{"compound": "ZnMe2 adsorbed on hydroxylated wurtzite ZnO(10-10), with 3.0 terminal OH, 3.0 bridging OH and 3.0 H2O per nm²", "system": "not dissociated, surface concentration 0.75E14 cm-2", "method": "HSE06-D3//r²SCAN+rVV10", "remark": "not checked against measurements", "Ead (negative values indicate attraction to the surface) [eV]": -0.57}
{"compound": "MeSH adsorbed on β-Si3N4(0001) with 6.0 F and 6.0 NH per nm²", "system": "not dissociated, surface concentration 0.67E14 cm-2", "method": "RPBE-D3//r²SCAN+rVV10", "remark": "not checked against measurements", "Ead (negative values indicate attraction to the surface) [eV]": -0.41}